Computed values

r2SCAN meta-GGA run on LiTa3O8 in C2/c, (010) surface, ending in 2 O over 2 O and Ta finished: outward relaxation of surface O atoms relative to the slab center = -0.03 Å
r²SCAN with HSE06 band edges run on yttrium molybdate in P-421m, substitutional Cl impurity at the O site, site 8f at 0.04 0.81 0.1 finished: donor level (0/+) above Ev = 4.00 eV, donor level (0/+) below Ec = 1.02 eV
r²SCAN with HSE06 band edges run on cuspidine-type Pr4Ga2O9, Ga on the Pr site, site 4e at 0.17 0.62 0.57 finished: number of unpaired electrons outside 4f shells in charge state +3 = 1, number of unpaired electrons outside 4f shells in charge state +2 = 0.00, number of unpaired electrons outside 4f shells in charge state 0 = 0.00, number of unpaired electrons outside 4f shells in charge state -2 = 0.00
r²SCAN+rVV10 run on gallium bismuthide in P4/nmm finished: single-layer strain on separation from the parent crystal = -0.2 %, repeat distance per layer in the bulk = 6.82 Å, minimum interlayer atom–atom distance = 3.95 Å
HSE06 hybrid DFT run on TaI2Cl3 in P-1, I vacancy defect, site 2i at 0.5 0.61 0.35 (remark: further charges may be stable) finished: donor level (0/+) above Ev = 1.50 eV, donor level (0/+) below Ec = 0.95 eV, acceptor level (-/0) above Ev = 2.21 eV, acceptor level (-/0) below Ec = 0.24 eV
r2SCAN meta-GGA run on (11-21) hexagonal ditantalum nitride surface in P-31m, top layer half a layer of N, then 3 Ta finished: isotropic surface stress f (tensile positive) = 2.7 N/m
DD-RSH-CAM run on Sn2(SO4)3 in P-1, substitutional Cl impurity at the O site, site 2i at 0.32 0.39 0.86 finished: transition level (-/+) above Ev = 3.59 eV, transition level (-/+) below Ec = 2.82 eV
HSE06 hybrid DFT run on MgGa2SiN4 in I-42m, Mg vacancy defect (remark: further charges may be stable) finished: donor level (0/+) above Ev = 0.84 eV, donor level (0/+) below Ec = 3.36 eV, acceptor level (-/0) above Ev = 1.46 eV, acceptor level (-/0) below Ec = 2.73 eV, double acceptor level (2-/-) above Ev = 1.83 eV, double acceptor level (2-/-) below Ec = 2.37 eV